Calculated properties

| Crystal | Symmetry | Method | Result |
|---|---|---|---|
| CsRb$_{2}$HTe | P4/mmm, no. 123 | r²SCAN+rVV10 | n(Cs 5p) per atom summed over filled states 6.0; cesium 5p band centre (filled states only, valence band top at zero) -8.45 eV; n(Rb 4p) per atom summed over filled states 6.0; rubidium 4p band centre (filled states only, valence band top at zero) -11.40 eV; n(H 1s) per atom summed over filled states 1.7; hydrogen 1s band centre (filled states only, valence band top at zero) -1.18 eV |
| CaSn$_{2}$O$_{5}$ | Cmcm, no. 63 | r2SCAN meta-GGA | n(Sn 5s) per atom summed over filled states 0.7; tin 5s band centre (filled states only, valence band top at zero) -6.08 eV; n(Sn 5p) per atom summed over filled states 0.9; tin 5p band centre (filled states only, valence band top at zero) -3.25 eV; n(O 2p) per atom summed over filled states 5.1; oxygen 2p band centre (filled states only, valence band top at zero) -1.77 eV |
| Y$_{2}$RuSnC | P4/mmm, no. 123 | r2SCAN meta-GGA | n(Y 4d) per atom summed over filled states 2.0; Y 4d-band center vs. E$_{F}$ (occupied states) -2.92 eV; n(Ru 4d) per atom summed over filled states 7.1; Ru 4d-band center vs. E$_{F}$ (occupied states) -2.54 eV; n(Sn 5s) per atom summed over filled states 1.4; Sn 5s-band center vs. E$_{F}$ (occupied states) -7.96 eV |
| Cu$_{2}$Au$_{4}$Ga | I4/mmm, no. 139 | r2SCAN meta-GGA | n(Cu 3d) per atom summed over filled states 9.8; Cu 3d-band center vs. E$_{F}$ (occupied states) -2.66 eV; n(Au 5d) per atom summed over filled states 9.7; Au 5d-band center vs. E$_{F}$ (occupied states) -4.81 eV; n(Ga 4s) per atom summed over filled states 1.3; Ga 4s-band center vs. E$_{F}$ (occupied states) -7.52 eV |
| Mo2Ni6Ir | Fmmm | r2SCAN meta-GGA | n(Mo 4d) per atom summed over filled states 5.3; Mo 4d-band center vs. E$_{F}$ (occupied states) -3.40 eV; n(Ni 3d) per atom summed over filled states 8.8; Ni 3d-band center vs. E$_{F}$ (occupied states) -2.08 eV; n(Ir 5d) per atom summed over filled states 7.9; Ir 5d-band center vs. E$_{F}$ (occupied states) -4.10 eV |
| Co$_{2}$RuZnN | P4/mmm, no. 123 | r2SCAN meta-GGA | n(N 2p) per atom summed over filled states 4.2; N 2p-band center vs. E$_{F}$ (occupied states) -7.47 eV |
| Ba2As2Se5 | Cc | r²SCAN+rVV10 | n(Ba 5p) per atom summed over filled states 6.0; Ba 5p-band center vs. E$_{F}$ (occupied states) -13.58 eV; n(As 4s) per atom summed over filled states 1.8; As 4s-band center vs. E$_{F}$ (occupied states) -11.32 eV; n(As 4p) per atom summed over filled states 2.9; n(Se 4p) per atom summed over filled states 4.8 |
| Sm$_{2}$Co$_{5}$Ga$_{2}$ | R$\bar{3}$m, no. 166 | r2SCAN meta-GGA | n(Sm 5d) per atom summed over filled states 2.4; Sm 5d-band center vs. E$_{F}$ (occupied states) -2.34 eV; n(Co 3d) per atom summed over filled states 7.8; Co 3d-band center vs. E$_{F}$ (occupied states) -2.14 eV; n(Ga 4s) per atom summed over filled states 1.2; Ga 4s-band center vs. E$_{F}$ (occupied states) -7.03 eV |
| Rb$_{2}$Pu$_{3}$Se$_{6}$ | C2/m, no. 12 | r²SCAN+rVV10 | n(Rb 4p) per atom summed over filled states 6.0; Rb 4p-band center vs. E$_{F}$ (occupied states) -11.30 eV; n(Pu 6d) per atom summed over filled states 2.1; n(Pu 5f) per atom summed over filled states 5.2; Pu 5f-band center vs. E$_{F}$ (occupied states) -1.22 eV; n(Se 4p) per atom summed over filled states 4.6 |
| Ba2CaF6 | Immm | r2SCAN meta-GGA | n(Ba 5p) per atom summed over filled states 5.9; barium 5p band centre (filled states only, valence band top at zero) -8.27 eV; n(F 2p) per atom summed over filled states 5.8; fluorine 2p band centre (filled states only, valence band top at zero) -0.95 eV |
| Ce$_{2}$CoGa$_{9}$Ge$_{2}$ | P4/nmm, no. 129 | r2SCAN meta-GGA | n(Ge 4p) per atom summed over filled states 2.5; Ge 4p-band center vs. E$_{F}$ (occupied states) -3.05 eV |
| Fe$_{3}$Rh$_{12}$Cu | P4/mmm, no. 123 | r2SCAN meta-GGA | n(Fe 3d) per atom summed over filled states 6.4; Fe 3d-band center vs. E$_{F}$ (occupied states) -3.68 eV; n(Rh 4d) per atom summed over filled states 8.3; Rh 4d-band center vs. E$_{F}$ (occupied states) -2.84 eV; n(Cu 3d) per atom summed over filled states 9.7; Cu 3d-band center vs. E$_{F}$ (occupied states) -2.70 eV |
| V5Si4 | P41212 | r2SCAN meta-GGA | n(V 3d) per atom summed over filled states 4.1; V 3d-band center vs. E$_{F}$ (occupied states) -2.21 eV; n(Si 3p) per atom summed over filled states 3.0; Si 3p-band center vs. E$_{F}$ (occupied states) -4.12 eV |
| LaGdCu$_{2}$O$_{2}$S$_{2}$ | P4mm, no. 99 | r2SCAN meta-GGA | n(S 3p) per atom summed over filled states 4.9; sulfur 3p band centre (filled states only, valence band top at zero) -3.85 eV |
| YZn$_{6}$Ga$_{6}$ | Immm, no. 71 | r2SCAN meta-GGA | n(Ga 4p) per atom summed over filled states 2.6; Ga 4p-band center vs. E$_{F}$ (occupied states) -4.09 eV |
| YCu4Sn | F-43m | r2SCAN meta-GGA | n(Sn 5p) per atom summed over filled states 3.2; Sn 5p-band center vs. E$_{F}$ (occupied states) -3.85 eV |
| PdPtCuIn | Pmmm, no. 47 | r2SCAN meta-GGA | n(Pd 4d) per atom summed over filled states 9.4; Pd 4d-band center vs. E$_{F}$ (occupied states) -3.11 eV; n(Pt 5d) per atom summed over filled states 9.1; Pt 5d-band center vs. E$_{F}$ (occupied states) -3.17 eV; n(Cu 3d) per atom summed over filled states 9.7; Cu 3d-band center vs. E$_{F}$ (occupied states) -2.55 eV |
| CdHfSiO$_{5}$ | C2/c, no. 15 | r2SCAN meta-GGA | n(O 2p) per atom summed over filled states 5.1; oxygen 2p band centre (filled states only, valence band top at zero) -2.21 eV |
| C$_{10}$H$_{6}$AgNO$_{2}$ | P$\bar{1}$, no. 2 | r²SCAN+rVV10 | n(N 2p) per atom summed over filled states 3.5; nitrogen 2p band centre (filled states only, valence band top at zero) -4.65 eV; n(H 1s) per atom summed over filled states 0.7; hydrogen 1s band centre (filled states only, valence band top at zero) -6.53 eV |
| Mg2Zn5Ga3 | Ibam | r2SCAN meta-GGA | n(Zn 3d) per atom summed over filled states 10; Zn 3d-band center vs. E$_{F}$ (occupied states) -7.71 eV; n(Ga 4s) per atom summed over filled states 1.5; Ga 4s-band center vs. E$_{F}$ (occupied states) -6.70 eV; n(Ga 4p) per atom summed over filled states 3.4; Ga 4p-band center vs. E$_{F}$ (occupied states) -3.15 eV |
| CrPTe | P2$_{1}$3, no. 198 | r2SCAN meta-GGA | n(Te 5p) per atom summed over filled states 4.2; tellurium 5p band centre (filled states only, valence band top at zero) -3.08 eV |
| C11H13N5O4 | P21 | r²SCAN+rVV10 | n(C 2p) per atom summed over filled states 2.4; carbon 2p band centre (filled states only, valence band top at zero) -5.67 eV; n(H 1s) per atom summed over filled states 0.6; hydrogen 1s band centre (filled states only, valence band top at zero) -6.10 eV; n(O 2p) per atom summed over filled states 4.6; oxygen 2p band centre (filled states only, valence band top at zero) -3.88 eV |
| SrMgIn$_{2}$Ga$_{2}$ | P$\bar{3}$m1, no. 164 | r2SCAN meta-GGA | n(In 5s) per atom summed over filled states 1.2; In 5s-band center vs. E$_{F}$ (occupied states) -5.61 eV; n(In 5p) per atom summed over filled states 2.4; In 5p-band center vs. E$_{F}$ (occupied states) -3.04 eV; n(Ga 4s) per atom summed over filled states 1.3; Ga 4s-band center vs. E$_{F}$ (occupied states) -6.03 eV |
| Zr2N | P42/mnm | r2SCAN meta-GGA | n(Zr 4d) per atom summed over filled states 2.8; Zr 4d-band center vs. E$_{F}$ (occupied states) -2.09 eV; n(N 2p) per atom summed over filled states 4.1; N 2p-band center vs. E$_{F}$ (occupied states) -4.81 eV |